{"formula": "Cl transfer to the surface (MoO2Cl2* → MoO2Cl* + Cl*) on the Si-terminated Mo3Si(110) slab with a preadsorbed O layer of 11.8 atoms nm⁻²", "case": "1.35 nm² of surface per periodic cell", "xc": "r2SCAN+rVV10//rev-vdW-DF2", "remark": "the same calculation in rev-vdW-DF2 missed its lab check on clean surfaces' barriers; the layer has a lower arrangement that the search missed; the surface itself rearranges; the layer rearranges into a higher form than its reference, and a lower one may exist", "ΔΔE_TS (covered − clean, each vs. gas phase) [eV]": 1.53}
{"formula": "GaN(0001), with three F for every four top Ga atoms", "case": "etch step *GaF + *N + HF(g) + H2O(g) → *GaF-F + *N-H + H2O(g), where F is shared with Ga (HF splitting its H-F bond over GaF and N, with H2O as the proton's relay), at a site where one N atom starts bonded to Ga at 1.95, Ga at 1.97, Ga at 1.98, Ga at 1.99 Å, 1.05 nm² cell", "xc": "r2SCAN+rVV10", "remark": "other bonds change too; the polar slab has an unscreened field; the saddle covers only a later part of the step", "Ga-F separation at the saddle point (bond formed in the reaction) [Å]": 2.09, "O-H separation at the saddle point (bond formed in the reaction) [Å]": 1.58, "N-H separation at the saddle point (bond formed in the reaction) [Å]": 1.44, "F-H separation at the saddle point (bond broken in the reaction) [Å]": 0.97, "O-H separation at the saddle point (bond broken in the reaction) [Å]": 1.11, "lower bound on the imaginary frequency of the transition state [cm^-1]": 499}
{"formula": "GaSb", "sg": "F-43m, #216", "case": "relaxed [111] tensile loading at a fixed hydrostatic pressure of 4 GPa, with the pressurized crystal as the stress and strain reference", "xc": "r2SCAN", "true stress at 15% tensile strain [GPa]": 13.4, "true stress at 17.5% tensile strain [GPa]": 14.2, "true stress at 20% tensile strain [GPa]": 14.6, "true stress at 22.5% tensile strain [GPa]": 14.5, "true stress at 25% tensile strain [GPa]": 14.3}
{"formula": "amorphous Ga-Zn-O with Ga:Zn = 2:1", "case": "O atom (bonded to 2 Ga and 1 Zn; 3.26 Å from the defect) at an O vacancy (charge +2; the missing O was bonded to 2 Ga and 1 Zn; nearest metals Ga at 1.9 Å, Ga at 2.0 Å, Zn at 2.0 Å, Zn at 3.2 Å and Ga at 3.3 Å)", "xc": "r2SCAN", "remark": "not checked against measurements; a learned potential made the glass; includes a lasting rearrangement of the glass; without the cell's charged background, about 0.2 eV higher per unit of positive charge; with the core hole its sign may differ", "initial-state O 1s core-level binding energy shift relative to the O average in the defect-free film [eV]": -0.39, "O 1s binding energy shift without final-state effects, relative to the same atom in the absence of the defect [eV]": -0.15}
{"formula": "clean Si(111)-2×2 with adatoms", "case": "reaction Si2Cl6(g) → Si2Cl5* + Cl* (dissociative adsorption; Si2Cl5 goes to the Si rest atom and Cl to the Si adatom) at an adatom and the nearest rest atom (bare Si and bare Si), 1.54 nm² cell", "xc": "r2SCAN+rVV10", "remark": "not checked against measurements", "E_ads before reaction (negative = bound) [eV]": -0.51, "reaction energy from separated reactants to product [eV]": -2.43}
{"formula": "CH3* on Si-terminated RhSi(011) (MnP prototype, b < a < c) at a preadsorbed Rh coverage of 20.2 nm⁻²", "case": "1.58 nm² of surface per periodic cell", "xc": "rev-vdW-DF2", "total net Bader charge summed over the adsorbate atoms [e]": -0.09, "work function change upon adsorption, ΔΦ [eV]": -0.12, "highest-frequency harmonic mode of the adsorbate [cm^-1]": 3029}
{"formula": "amorphous In-Zn-O with In:Zn = 2:1", "case": "O atom (bonded to 1 In and 2 Zn; 1.96 Å from the defect) at interstitial H (charge -1; as a hydroxyl; nearest metals Zn at 2.5 Å, In at 2.5 Å, Zn at 2.5 Å, In at 2.9 Å and Zn at 3.1 Å)", "xc": "r2SCAN", "remark": "not checked against measurements; a learned potential made the glass; it may ionize in a larger cell; metals trap two of the electrons, and in HSE06 such forms are almost never as stable as charge +1; without the cell's charged background, about 0.2 eV higher per unit of positive charge; with the core hole its sign may differ", "initial-state O 1s core-level binding energy shift relative to the O average in the defect-free film [eV]": -0.47, "O 1s binding energy shift without final-state effects, relative to the same atom in the absence of the defect [eV]": 0.28}
{"formula": "WN", "sg": "Pm-3m, #221", "case": "Cr substitutional on W (CrW), chemical potentials bounded by the elemental phases or spontaneous vacancy formation, competing compounds not considered", "xc": "PBEsol on r2SCAN geometries", "remark": "not checked against measurements", "solution energy of Cr under W-rich conditions, relative to bulk Cr [eV]": 0.54, "solution energy of Cr under N-rich conditions, relative to bulk Cr [eV]": -0.56}
{"formula": "B4C", "sg": "Cm, #8", "case": "interstitial Ar (Ar_i)", "xc": "r2SCAN with HSE06 band edges", "remark": "the carriers may be the host's own; a lower state may be missing; the guest may have taken a host atom's site; such peaks were too low in GaN", "vertical emission energy for radiative electron capture by the +2 state [eV]": 1.71}
{"formula": "amorphous mixed oxide of indium, gallium and zinc in the atomic proportions 1:4:1", "case": "Ga atom (bonded to 4 O; to 5 O without the defect; 3.47 Å from the defect) at interstitial H (charge -1; as a hydroxyl; nearest metals Ga at 2.4 Å, Ga at 2.6 Å, Zn at 2.7 Å, Ga at 2.8 Å and In at 3.0 Å)", "xc": "r2SCAN", "remark": "not checked against measurements; a learned potential made the glass; it may ionize in a larger cell; metals trap two of the electrons, and in HSE06 such forms are almost never as stable as charge +1; without the cell's charged background, about 0.2 eV higher per unit of positive charge; with the core hole its sign may differ", "initial-state Ga 1s core-level binding energy shift relative to the Ga average in the defect-free film [eV]": 0.03, "Ga 1s binding energy shift without final-state effects, relative to the same atom in the absence of the defect [eV]": 0.10}
{"formula": "gas-phase ion-pair formation e⁻ + SbH(NEtMe)2 → Sb(NEtMe)2⁺ + H⁻ + e⁻", "xc": "CCSD(T)//ωB97X-D3(BJ)", "remark": "not checked against measurements", "thermochemical threshold Eth(0 K) [eV]": 7.84}
{"formula": "the second transition state in the aqueous cleavage of the Ga-P bond of Ga(OH)2(H2O)-PH2 (a cluster model of GaP) by H3PO4", "case": "1 further explicit water, etchant at 1 mol/L, a path on which the metal first binds the new group; at this point: 2 H transfers", "xc": "B3LYP-D4/C-PCM", "d(Ga–P) for the bond to the leaving group [Å]": 2.365, "imaginary frequency magnitude [cm^-1]": 1131}
{"formula": "amorphous mixed oxide of indium, gallium and zinc in the atomic proportions 1:3:2", "case": "O atom (bonded to 1 In, 2 Ga and 1 Zn; 3.02 Å from the defect) at interstitial H (charge +1; as a hydroxyl; nearest metals Zn at 2.5 Å, Zn at 2.5 Å, In at 2.6 Å, In at 2.7 Å and In at 2.8 Å)", "xc": "r2SCAN", "remark": "not checked against measurements; a learned potential made the glass; without the cell's charged background, about 0.2 eV higher per unit of positive charge; with the core hole its sign may differ", "initial-state O 1s core-level binding energy shift relative to the O average in the defect-free film [eV]": 0.29, "O 1s binding energy shift without final-state effects, relative to the same atom in the absence of the defect [eV]": 0.14}
{"formula": "α-cristobalite SiO2(101) surface with 4.9 single silanol groups per nm²", "case": "band of the C-H stretch of CH2 bonded to two C (mixed with the symmetric C-H stretch of CH2 bonded to two C; one mode per cell) at the reacting site after the step O-H* + Ir(MeCp)(chd) → O-Ir(chd)* + MeCpH (chd = 1,3-cyclohexadiene), cell covering 1.6 square nanometres", "xc": "PBEsol", "remark": "not checked against measurements; the product may have lower forms", "infrared intensity per cell for polarization perpendicular to the surface [km/mol]": 2.1}
{"formula": "amorphous SiO2 on amorphous InGaZnO4 (model 2)", "case": "Zn atom (bonded to 4 O at 1.93 to 2.15 Å; 3.7 Å from the defect's centre; 1.1 Å into the amorphous InGaZnO4 from the interface) at an O vacancy with added H (charge +3; 2.4 Å into the amorphous InGaZnO4 from the interface) in a stack", "xc": "r2SCAN ΔSCF on HSE06 geometries", "remark": "atoms' shifts narrowly missed their lab check; one small model of the interface; includes a wider rearrangement of the stack; an unsure alignment; atoms move off their sites; the passivant doesn't stay bonded at the defect", "Zn 2p core-level shift (CLS) referenced to the same atom in the defect-free cell [eV]": 0.11}
{"formula": "amorphous mixed oxide of indium, gallium and zinc in the atomic proportions 2:1:1", "case": "O atom (bonded to 4 In; 2.87 Å from the defect) at an O vacancy holding two H (charge 0; as two H on metals; the missing O was bonded to 1 In, 2 Ga and 1 Zn; nearest metals Ga at 1.7 Å, Zn at 1.8 Å, In at 2.2 Å, Ga at 3.1 Å and In at 3.7 Å)", "xc": "LAK on r2SCAN geometries", "remark": "such values missed their lab check; a learned potential made the glass", "¹⁷O quadrupole coupling constant (C_Q) [MHz]": -1.27}
{"formula": "adsorbate-free Mo(110)", "case": "one impact of a neutral 25 eV He atom, 0° off normal, aimed 0.1 Å from the uppermost Mo, initial line of flight 0.10 Å from top Mo and 1.47 Å from Mo at depth 2.1 Å, T_sub = 0 K, at the time step with the largest force on the projectile", "xc": "r2SCAN", "remark": "not checked against measurements; one trajectory, not a mean", "PE vs. resting slab + distant projectile [eV]": 23.86}
{"formula": "HfO2/SiO2 dielectric stack on the (001) surface of Si0.5Ge0.5 constrained in plane to the Si lattice constant", "case": "O atom (bonded to 1 Si at 1.64 Å and 1 Hf at 1.96 Å with an angle of 127°; 2.0 Å into the amorphous SiO2 from the SiO2/HfO2 interface nearest the channel's upper face) in a stack", "xc": "HSE06 ΔSCF", "remark": "atoms' shifts narrowly missed their lab check; one small model of the interface; the alloy is an ordered stand-in; a final state kept from drawing electrons into an empty level", "O 1s CLS (ref. mean BE inside a-SiO2 on the upper channel surface) [eV]": -0.70}
{"formula": "gaseous Rh(NH2)2", "case": "name: diamidorhodium", "xc": "G0W0@ωB97X-D3(BJ)//ωB97X-D3(BJ)", "remark": "not checked against measurements", "negative of the energy of occupied level 1 relative to vacuum, counted from the highest, degenerate levels grouped [eV]": 7.9, "negative of the energy of occupied level 2 relative to vacuum, counted from the highest, degenerate levels grouped [eV]": 8.0, "negative of the energy of occupied level 3 relative to vacuum, counted from the highest, degenerate levels grouped [eV]": 8.3, "negative of the energy of occupied level 4 relative to vacuum, counted from the highest, degenerate levels grouped [eV]": 8.6, "negative of the energy of occupied level 5 relative to vacuum, counted from the highest, degenerate levels grouped [eV]": 8.9, "negative of the energy of occupied level 6 relative to vacuum, counted from the highest, degenerate levels grouped [eV]": 9.1}
{"formula": "hexagonal La2O3", "sg": "P-3m1, #164", "case": "N substitutional on O (NO), total magnetization (μB): 0 for q = +5, 1 for q = +4", "xc": "DD-r2SCAN + one-dimensional multiphonon theory with HSE06 coupling", "remark": "an unsure charge correction; the host also self-traps holes; the repulsion is overstated; such values missed their lab check badly, and real capture can be far faster", "hole capture cross section by direct multiphonon emission at 300 K for the defect in charge state +4 [cm²]": 1.1e-22}
{"formula": "reaction Ir(EtCp)(chd)* → Ir(cyclo[C(CHCH3)CHCHCHCH])(chd)* + H* on Ir(111) precovered with 5.6 NH per nm²", "case": "1.61 nm² cell, chd: 1,3-cyclohexadiene", "xc": "harmonic transition-state theory on rev-vdW-DF2", "remark": "this method missed its lab check on clean surfaces' barriers; the layer rearranges into a lower form than its reference; the barrier may be too high, as the path starts above the reactants' lowest state; counts from the reactant's rearranged layer; the top may be too high, as its layer is in a higher form than the reactant's; the search may have missed a lower arrangement of the layer; may be too fast, as any rise to the separated fragments isn't counted", "log10 of the forward rate coefficient in s⁻¹ at 200 °C": -1.0, "log10 of the forward rate coefficient in s⁻¹ at 300 °C": 1.3, "log10 of the forward rate coefficient in s⁻¹ at 400 °C": 3.0}
{"formula": "gas-phase abstraction Si(CH3)3(N(CH3)2) + F → Si(CH3)3(N(CH2)(CH3)) + HF", "xc": "ωB97M-V//ωB97X-D3(BJ)", "enthalpy of reaction at 298 K [kJ mol⁻¹]": -183.4, "Gibbs free energy change for the reaction at 100 °C and 1 bar [kJ mol⁻¹]": -193.0, "Gibbs free energy change for the reaction at 200 °C and 1 bar [kJ mol⁻¹]": -195.8, "Gibbs free energy change for the reaction at 300 °C and 1 bar [kJ mol⁻¹]": -198.8, "Gibbs free energy change for the reaction at 400 °C and 1 bar [kJ mol⁻¹]": -201.8}
{"formula": "the product complex of the gas-phase reaction Ru(dmpd)2 + Si(NH2)4 → Ru(dmpd)(NH2) + Si(NH2)3(CH(C(CH2)(CH3))2)", "case": "singlet; second reactant: a molecular model of an amino group; surface modeled: silicon nitride; dmpd: 2,4-dimethylpentadienyl", "xc": "r2SCAN-D4//ωB97X-D3(BJ)", "remark": "not checked against measurements", "ΔH_298 with respect to the isolated reactants [kJ mol⁻¹]": 144.5}
{"formula": "zinc-blende ZnS(110) with one H2S per outermost Zn, two thirds intact and one third as SH + H", "case": "surface S atom (bonded to 2 H; donating 2 H bonds to S; 1.9 Å above the adsorbate-free surface's top heavy atom) beside reacted EtSH (bonded to the surface, from which H2S came loose), adsorbate coverage of 0.82 per nm²", "xc": "PBEsol ΔSCF on r2SCAN+rVV10 geometries", "remark": "its lab check passed, but had no case like this; the surface is metastable, as it has a lower form; other products may be lower", "S 2p3/2 binding energy (referenced to the vacuum level of the adsorbate-free surface, calibrated to one measured line) [eV]": 168.05, "EB(S 2p3/2) − EB(substrate S 2p3/2) [eV]": 1.57}